Within DFT-PBEsol, a Cd_Ga center (site 2 of 2) in AlGa2B2As5 in #160 (site fraction 1/6) is found to have a substitution energy E_sub of 1.26 eV. Within DFT-r2SCAN, an Ag_Pd center in Zn2Pd2Ca in #127 (site fraction 1/12) is found to have a substitution energy E_sub of 1.24 eV. An In_Zn center in ordered Mg0.25Hg0.5Zn0.25S in #160 (site fraction 1/4) was studied in DFT-HSE06 (remark: doubtful: it includes the strain energy of another functional's geometry), where its substitution energy E_sub equals 1.25 eV. As substituting for Sb in LaAuSb in P63/mmc (1 in 12) was studied in r2SCAN+rVV10, where its substitution energy E_sub equals -0.02 eV. Within DFT-PBEsol, a Cu_Mn center in MnCa2Se3 in #63 (site fraction 1/6) is found to have a substitution energy E_sub of 0.08 eV. An As_Sb center (site 2 of 8) in ordered In0.125Ga0.5Al0.375Sb in #8 (site fraction 1/24) was studied in PET-OMat-S (machine-learned potential), where its substitution energy E_sub equals -0.47 eV. Within DFT (LDA), a Ga_Pb center in PbCaSr in #62 (site fraction 1/8) (remark: doubtful: it includes the strain energy of another functional's geometry) is found to have a substitution energy E_sub of 1.26 eV. Te substituting for P in rock-salt YP in Fm-3m (1 in 16) was studied in LAK (remark: doubtful: it includes the strain energy of another functional's geometry), where its substitution energy E_sub equals 0.62 eV.